First-principles data

compound	space group	system	theory	out-of-plane strain ε⊥ for the (001) orientation [%]
HfPd2	I4/mmm	+1.6% biaxial strain in the (001) plane	PBE	-1.454
tetragonal tin monoxide	-	(001) in-plane biaxial strain of +1.6%	PBE+D3(BJ)	-1.110
monoclinic HfO2	P21/c	+1% biaxial strain in the (001) plane	PBE	-0.873
SnGeO2	P4/nmm	(001) in-plane biaxial strain of -1.5%	rVV10	1.149
Ag2AlInTe4	I-4	(001) in-plane biaxial strain of -1.6%	r2SCAN	2.159
PbSnO2	P4mm	(001) in-plane biaxial strain of +2.4%	rev-vdW-DF2	-2.810
Cu2GaAlTe4	I-4	(001) in-plane biaxial strain of +1%	PBEsol	-1.167
K2NiO2	I4/mmm	(001) in-plane biaxial strain of -3%	PBEsol	1.581
ScGa2AlN4	P-42m	+0.5% biaxial strain in the (001) plane	PBEsol	-0.641
Ru2IrNi2Al5	P4mm	(001) in-plane biaxial strain of +0.75%	PBEsol	-0.567
CoNi2Ge6	I4/mmm	+0.5% biaxial strain in the (001) plane	PBE	-0.566
ScInAl2N4	I-4	(001) in-plane biaxial strain of -1%	PBE	1.327